## MgCo2O4 (Fd-3m)
GGA-PBEsol results
calculated band gap: 0.8 eV

## MnFe2Cd (P4/mmm)
DFT-LDA results
remark: doubtful
formation energy: 0.4 eV per atom